{"formula": "a-Si-Al-Y-O (cation ratio Si:Al:Y = 62:30:8)", "xc": "r²SCAN with HSE06's shift", "remark": "a learned potential made the glass", "calculated Tauc optical gap [eV]": 6.58, "n at 633 nm": 1.571}
{"formula": "a-B-Y-P-O (cation ratio B:Y:P = 68:17:15)", "xc": "r²SCAN with HSE06's shift", "remark": "a learned potential made the glass", "calculated Tauc optical gap [eV]": 7.06, "n at 633 nm": 1.602}
{"formula": "a-Si-Al-B-O (cation ratio Si:Al:B = 66:23:11)", "xc": "r²SCAN with HSE06's shift", "remark": "a learned potential made the glass", "calculated Tauc optical gap [eV]": 7.13, "n at 633 nm": 1.496}
{"formula": "amorphous Ge20Si6Te74", "xc": "r²SCAN with HSE06's shift", "remark": "a learned potential made the glass; this method failed a lab check: Tauc gap, between like materials", "calculated Tauc optical gap [eV]": 0.671}
{"formula": "a-Ga-Ge-W-Si-O (cation ratio Ga:Ge:W:Si = 50:20:20:10)", "xc": "r²SCAN with HSE06's shift", "remark": "a learned potential made the glass", "calculated Tauc optical gap [eV]": 4.28, "n at 633 nm": 1.778}
{"formula": "a-Ti-Bi-O (cation ratio Ti:Bi = 72:28)", "xc": "r²SCAN with HSE06's shift", "remark": "a learned potential made the glass", "calculated Tauc optical gap [eV]": 3.58, "n at 633 nm": 2.480}
{"formula": "a-Ta-Bi-Ti-O (cation ratio Ta:Bi:Ti = 52:30:18)", "xc": "r²SCAN with HSE06's shift", "remark": "a learned potential made the glass", "calculated Tauc optical gap [eV]": 4.14, "n at 633 nm": 2.219}
{"formula": "a-Si-Al-Mg-B-O (cation ratio Si:Al:Mg:B = 58:20:14:8)", "xc": "r²SCAN with HSE06's shift", "remark": "a learned potential made the glass", "calculated Tauc optical gap [eV]": 6.42, "n at 633 nm": 1.552}
{"formula": "a-S-Ge-Te-P (32 at.% Ge, 18 at.% Te and 12 at.% P, balance S)", "xc": "r²SCAN with HSE06's shift", "remark": "a learned potential made the glass; this method failed a lab check: Tauc gap, between like materials", "calculated Tauc optical gap [eV]": 1.06}
{"formula": "a-Ta-Pb-Bi-O (cation ratio Ta:Pb:Bi = 53:24:23)", "xc": "r²SCAN with HSE06's shift", "remark": "a learned potential made the glass", "calculated Tauc optical gap [eV]": 3.95, "n at 633 nm": 2.240}
{"formula": "amorphous Ge47Te43S10", "xc": "r²SCAN with HSE06's shift", "remark": "a learned potential made the glass; this method failed a lab check: Tauc gap, between like materials", "calculated Tauc optical gap [eV]": 0.286}